{"compound": "Li₃TaO₄ (trilithium tantalate)", "space_group": "P2/c", "system": "neutral tantalum vacancy, Wyckoff site 4g, x = 0.3, y = 0.38, z = 0.42, tantalum-rich environment", "method": "r²SCAN", "formation energy of the unrelaxed defect [eV]": 18.61, "total moment difference (final − initial) [μ_B]": 1}